Calculated properties

Task: estimate the r²SCAN result for ScPt2Si in Cmcm.
Answer: density 12.11 g/cm³, energy above competing phases -4 meV/atom, cohesive energy 6.23 eV/atom and states at Fermi level 0.25 per eV per atom

Task: estimate the r²SCAN result for La2ReO5 in I4/m.
Answer: density 7.49 g/cm³, energy above competing phases -48 meV/atom and cohesive energy 6.77 eV/atom

Task: estimate the r²SCAN result for mu-Nb6Ni7.
Answer: density 9.02 g/cm³, energy above competing phases 17 meV/atom, cohesive energy 5.69 eV/atom and states at Fermi level 0.80 per eV per atom

Q: What does r²SCAN give for PaGeAs in I4/mmm?
A: The density is 9.65 g/cm³, the energy above competing phases is -41 meV/atom, the cohesive energy is 5.21 eV/atom and the states at Fermi level is 0.52 per eV per atom.